Calculated properties

Compound	Symmetry	Theory	max. atomic moment [μB]	Magnetic polarization J [T]	Modulus of the electron spin polarization P(EF) [%]	Ferromagnetic stabilization energy relative to the lowest competing magnetic order [meV per magnetic atom]
KTi2OTe2	P4/mmm	r2SCAN	0.72	0.00	0.0	-37.5